Simulation summary

formula, system, theory, remark, ground-state intrinsic atomic orbital charge q_IAO of O [e]
all-amorphous ZrO2-on-Al2O3 stack, O atom (bonded to 4 Al at 1.78 to 2.16 Å; 4.9 Å from the defect's centre; 3.3 Å into the amorphous Al2O3 from the interface) at interstitial H (charge +1; 1.8 Å into the amorphous Al2O3 from the interface) in a stack, HSE06 hybrid DFT, one small model of the interface, -0.87
"HfO2 (monoclinic, (001) orientation) on SiO2 (amorphous)", "O atom (bonded to 1 H at 1.03 Å, 1 Si at 1.63 Å and 1 Hf at 2.17 Å; bonded to the added H; 0.8 Å into the amorphous SiO2 from the interface) at interstitial H (charge +1; 0.6 Å into the amorphous SiO2 from the interface) in a stack", HSE06 hybrid DFT, one small model of the interface, -0.80